Simulation summary

P segregant at the Al-terminated Cu(111)/α-Al2O3(0001) coincidence interface (minimum-energy site, areal solute density 1/0.72 nm⁻², commensurate 13:4 surface cells, θ = 13.9°, ε(Al2O3) = -4.2%, -4.2%) was studied in DFT-r2SCAN (remark: an idealized interface, with no sites tried inside the Al2O3), where its distance from the P solute to the nearest Cu atom equals 2.16 Å, its net Bader charge of the P solute equals -0.58 e and its V_Vor(P solute) equals 11.4 Å^3.